Simulation summary

Task: estimate the ωB97M-V//ωB97X-D3(BJ) result for gaseous MgH (name: magnesium monohydride).
Answer: magnesium 3s content of the orbital vacated by vertical electron removal 57 %, hydrogen 1s content of the orbital vacated by vertical electron removal 28 %, residual weight of the vertically ionized orbital after projecting out the occupied free-atom shells 14 % and root-mean-square (RMS) radius of the orbital from which the electron is removed in vertical ionization 1.9 Å